Computed values

Q: What does r2SCAN give for PbPdIrO<sub>6</sub> (P-31c, No. 163)?
A: The electron effective mass is 15.00 electron masses.

Q: What does r2SCAN give for BaLaPuO<sub>6</sub> (P-31c, No. 163)?
A: The magnetisation is 0.071 T.

Task: estimate the r2SCAN result for NiIrSi<sub>2</sub> (Pmc2<sub>1</sub>, No. 26).
Answer: states at the Fermi level per eV per atom of its element (Ni 3d) 0.35, states at the Fermi level per eV per atom of its element (Ir 5d) 0.38 and states at the Fermi level per eV per atom of its element (Si 3p) 0.17

Q: What does r2SCAN+U shifted to the HSE06 gap give for Cs<sub>2</sub>NaCeCl<sub>6</sub> (Fm-3m, No. 225)?
A: The refractive index at long wavelengths is 1.58, the electronic permittivity is 2.49, the refractive index at 589 nm is 1.59, the Abbe number is 63, the onset of direct absorption at 1 per μm is 6.16 eV and the theoretical onset above band gap is 1.33 eV.

Task: estimate the r2SCAN result for ZrTiFe<sub>2</sub>Ir<sub>2</sub>Al<sub>2</sub> (P-4m2, No. 115).
Answer: shear modulus 130 GPa, Young's modulus 325 GPa, Poisson ratio 0.25, density 10.2 g/cm³, hydrostatic bulk modulus 217 GPa and universal anisotropy index 0.01

Task: estimate the r2SCAN result for Ni<sub>5</sub>Si<sub>3</sub> (C2/c, No. 15).
Answer: plasma frequency 3.56 eV, rms Fermi velocity 3.36 ×10⁵ m/s, resistivity times mean free path 14.1 ×10⁻¹⁶ Ω m², lowest plasma frequency 3.45 eV, highest plasma frequency 3.64 eV and resistivity times mean free path along best axis 13.5 ×10⁻¹⁶ Ω m²

Task: estimate the r2SCAN result for BaRhSn<sub>3</sub> (I4mm, No. 107).
Answer: volume 26.6 Å³ per atom

Q: What does r2SCAN shifted to the HSE06 gap + SOC give for LaH<sub>2</sub>At (Pmmn, No. 59)?
A: The theoretical onset above band gap is 0.50 eV, the onset of direct absorption at 10 per μm is 2.79 eV, the direct absorption at 589 nm is 0.00 per μm and the efficiency of an ideal solar cell 0.5 μm thick by direct absorption is 9.0 %.

Task: estimate the r2SCAN+U+rVV10 result for K<sub>4</sub>MnBr<sub>6</sub> (R-3c, No. 167).
Answer: electron effective mass 0.41 electron masses

Q: What does r2SCAN give for Sc<sub>8</sub>NiIn<sub>3</sub> (P6<sub>3</sub>mc, No. 186)?
A: The states at the Fermi level is 0.52 per eV per atom.

Task: estimate the r2SCAN result for Cs<sub>3</sub>Au<sub>3</sub>Ga (C2/m, No. 12).
Answer: electrons per atom (filled shells, Ga 4p) 2.3 and band centre from the Fermi level (filled shells, Ga 4p) -2.74 eV

Task: estimate the r2SCAN result for Hf2RuPdSb2 (I-42d).
Answer: electrons per atom (filled shells, Sb 5s) 1.5, band centre from the valence band top (filled shells, Sb 5s) -10.14 eV, electrons per atom (filled shells, Sb 5p) 3.6 and band centre from the valence band top (filled shells, Sb 5p) -3.54 eV

Task: estimate the r2SCAN result for Hf2TaZn (P4/mmm).
Answer: permittivity at 633 nm (ε1) 6.3 and permittivity at 633 nm (ε2) 19

Task: estimate the r2SCAN result for Zr<sub>2</sub>MoAl<sub>3</sub> (R-3m, No. 166).
Answer: interband ε2 (3 eV) 15 and interband ε2 (5 eV) 9.0

Task: estimate the r2SCAN+rVV10 result for Ca2ZnBi2 (Cmc21).
Answer: shear modulus 22.0 GPa, Young's modulus 55.0 GPa, Poisson ratio 0.25, density 6.42 g/cm³, hydrostatic bulk modulus 32.5 GPa and universal anisotropy index 1.4

Q: What does r2SCAN+rVV10 give for Ge<sub>5</sub>SbTe<sub>7</sub> (Cm, No. 8)?
A: The plasma frequency is 1.59 eV, the rms Fermi velocity is 2.52 ×10⁵ m/s, the resistivity times mean free path is 55.1 ×10⁻¹⁶ Ω m², the lowest plasma frequency is 1.14 eV, the highest plasma frequency is 2.00 eV and the resistivity times mean free path along best axis is 38.4 ×10⁻¹⁶ Ω m².

Q: What does r2SCAN give for La3Pd2Sn4 (C2/m)?
A: The mean interband ε2 from 800 to 2500 nm is 26.

Task: estimate the r2SCAN result for Sr<sub>2</sub>Zn<sub>4</sub>InSi<sub>3</sub> (P-4m2, No. 115).
Answer: unscreened plasma energy of free electrons 4.39 eV, least unscreened plasma energy over polarisations 1.32 eV, lowest plasmon 13.03 eV, sunlight absorbed by an opaque piece 46 %, daylight through a 10 nm film 22 % and width of hyperbolic range 0.69 eV

Q: What does r2SCAN give for TlCu<sub>6</sub>O<sub>8</sub>I (Fm-3m, No. 225)?
A: The mean Bader charge (Tl) is 1.68 e, the mean Bader charge (Cu) is 1.18 e, the mean Bader charge (I) is -0.56 e and the mean Bader charge (O) is -1.03 e.

Q: What does r2SCAN give for MgIrGa<sub>3</sub> (P2<sub>1</sub>/m, No. 11)?
A: The unscreened plasma energy of free electrons is 4.33 eV, the least unscreened plasma energy over polarisations is 3.63 eV, the lowest plasmon is 15.82 eV, the plasmonic quality −ε1/ε2 at 633 nm is 0.13, the sunlight absorbed by an opaque piece is 39 % and the daylight through a 10 nm film is 20 %.

Q: What does HSE06 give for C<sub>2</sub>H<sub>7</sub>O<sub>8</sub>P<sub>2</sub>Yb (P-1, No. 2)?
A: The theoretical band gap is 4.15 eV.

Task: estimate the r2SCAN+rVV10 result for C15H13BrN2O (P21).
Answer: volume 10.2 Å³ per atom

Task: estimate the r2SCAN result for SrCo<sub>4</sub>Zn<sub>8</sub> (I4/mmm, No. 139).
Answer: theoretical band gap 0.00 eV

Task: estimate the r2SCAN result for Ag<sub>3</sub>Al (Imm2, No. 44).
Answer: wavelength (dip in reflectance) 530 nm and reflectance (dip in reflectance) 60 %

Task: estimate the r2SCAN result for Ca3Pt3Ga8 (C2/m).
Answer: states at Fermi level with spin-orbit coupling 0.32 per eV per atom

Q: What does r2SCAN+rVV10 give for XeF3 (P21/c)?
A: The electrons per atom (filled shells, Xe 5p) is 4.0, the band centre from the valence band top (filled shells, Xe 5p) is -3.12 eV, the electrons per atom (filled shells, F 2p) is 5.5 and the band centre from the valence band top (filled shells, F 2p) is -2.79 eV.

Q: What does r2SCAN give for K<sub>3</sub>Lu(PO<sub>4</sub>)<sub>2</sub> (P2<sub>1</sub>/m, No. 11)?
A: The bulk over shear modulus is 1.47, the longitudinal sound speed is 4.95 km/s, the transverse sound speed is 2.96 km/s, the mean sound speed is 3.28 km/s, the Debye temperature is 401 K and the minimum lattice thermal conductivity is 1.0 W/(m K).

Q: What does r2SCAN give for PdCrS<sub>2</sub> (P6<sub>3</sub>/mmc, No. 194)?
A: The mean Bader basin volume (Pd) is 20.1 Å³, the mean Bader basin volume (Cr) is 9.1 Å³ and the mean Bader basin volume (S) is 18.1 Å³.

Task: estimate the r2SCAN+rVV10 result for La4S2SeTe (P2/m, #10).
Answer: absorption of a small sphere in water (400 to 700 nm) 29 μm²/μm³ and absorption of a small sphere in water (700 to 1350 nm) 13 μm²/μm³

Task: estimate the r2SCAN result for BaCa2 (Immm).
Answer: volume 50.2 Å³ per atom

Task: estimate the r2SCAN+U+rVV10 result for NaCdCrCl<sub>6</sub> (P-31c, No. 163).
Answer: distance to the next valence band of its spin 0.00 eV

Q: What does r2SCAN give for Ru<sub>2</sub>PtAl<sub>3</sub> (P4/mmm, No. 123)?
A: The bulk modulus is 217 GPa.